{"formula": "Zr2GeSeS4(10-1) slab", "sg": "P2_1/m, monoclinic", "xc": "r2SCAN meta-GGA", "surface energy σ [J/m²]": 0.05}
{"formula": "CaRu2O6(11-22) slab", "sg": "P-31m, trigonal", "xc": "r2SCAN meta-GGA", "surface energy σ [J/m²]": 1.02}